DFT results

[r²SCAN] W2C (ditungsten carbide) in P-31m, scandium impurity atoms dissolved, chemical-potential range limited by precipitation of the pure elements or by vacancies forming spontaneously, without other compounds as competing phases (remark: this method missed its lab check): activation energy for W-vacancy-mediated diffusion at equilibrium under W-rich conditions, referenced to the most stable site = 4.53 eV, equilibrium activation energy Q for diffusion via W vacancies in the C-rich limit, measured from its lowest-energy site = 4.49 eV